At the r²SCAN level, FeSbS (space group P21/c) shows a formation energy of -0.25 eV atom⁻¹.
According to r²SCAN, Be7B2Se10 (space group #5) has a formation energy of -0.69 eV atom⁻¹.
At the r²SCAN+U level, MnNiKOF5 (space group #44) shows a formation energy of -2.39 eV atom⁻¹.
At the PBEsol level, Fe6Zr4Ge7 (space group #229) shows a formation energy of -0.42 eV atom⁻¹.